SOGGA predicts that NiHf8 in I4/mmm (on the lattice of Ta8Ni) has a density of states within about 0.2 eV of the Fermi level of 1.247 states/eV per atom. r²SCAN+rVV10 predicts that NbPbO3 in Pm-3m (on the lattice of PbTiO3) has a density of states within about 0.2 eV of the Fermi level of 0.358 states/eV per atom. DFT-HSE06 predicts that Ga2Au2Pd3 in C2/m (-1% uniaxial strain along [001]) (remark: doubtful: the cells may differ in a second way, such as a distortion that only some of them made, so their differences needn't come from the stated change) has a density of states within about 0.2 eV of the Fermi level of 0.270 states/eV per atom, an energy relative to the unstrained cell of -2.395 meV/atom and a uniaxial stress, positive in tension of 0.414 GPa. rMGGAC gives layered perovskite MoSr2O4 a density of states within about 0.2 eV of the Fermi level of 0.336 states/eV per atom. DFT-r2SCAN predicts that Bi2In in P6/mmm has a density of states within about 0.2 eV of the Fermi level of 0.496 states/eV per atom. HISS+SOC predicts that SnV2Nb in Ama2 has a density of states within about 0.2 eV of the Fermi level of 0.755 states/eV per atom. DFT (LDA) predicts that SnCuPd2 in Pmmn has a density of states within about 0.2 eV of the Fermi level of 0.405 states/eV per atom. DFT-PBEsol predicts that Zn2GeVAs4 in I-42m (remark: not the ground state) has a density of states within about 0.2 eV of the Fermi level of 0.258 states/eV per atom, a spin polarisation near the Fermi level of 86.70 % and a largest spin moment on one atom of 1.033 μB. WC predicts that PdPt2CoSi4 in Pm (remark: doubtful: the average over energy may be far from the value at the Fermi level itself, and can even change the other way) has a density of states within about 0.2 eV of the Fermi level of 0.254 states/eV per atom. rev-vdW-DF2 gives AlCuNiCo in P4mm (on the lattice of RuNiCuAl) a density of states within about 0.2 eV of the Fermi level of 1.088 states/eV per atom, a mean Fermi velocity of 2.212 10⁵ m/s, a spin polarisation near the Fermi level of -64.67 % and a largest spin moment on one atom of 1.654 μB. DFT-HSE06 predicts that MoAs2 (molybdenum diarsenide) in Cmc2_1 has a density of states within about 0.2 eV of the Fermi level of 0.093 states/eV per atom. DFT-HSE06 gives Sc4La2Sb2S in Cm a density of states within about 0.2 eV of the Fermi level of 0.648 states/eV per atom. DFT-PBEsol gives Pd2Nb3TaSi4 in Cm a density of states within about 0.2 eV of the Fermi level of 0.320 states/eV per atom. WC predicts that TlLa3 in Pm-3m has a density of states within about 0.2 eV of the Fermi level of 1.409 states/eV per atom and a mean Fermi velocity of 2.962 10⁵ m/s. DFT-r2SCAN gives Nb4Ta5 in Fmmm (-2.25% uniaxial strain along [010], other dimensions held) a density of states within about 0.2 eV of the Fermi level of 1.277 states/eV per atom. DFT-HSE06 predicts that PbZn2AuBa in I4mm has a density of states within about 0.2 eV of the Fermi level of 0.333 states/eV per atom, a shear modulus (Hill average) of 21.85 GPa, a Young's modulus (Hill average) of 57.20 GPa, an elastic constant C11 of 96.21 GPa, an elastic constant C12 of 10.73 GPa and an elastic constant C13 of 41.47 GPa.